Calculated properties

Titanium incorporated on the tungsten sublattice (Ti(W)) in tetragonal Ta3W (P4/mmm) (1 in 8) was studied in DFT (r2SCAN), where its energy of substitution equals 0.23 eV.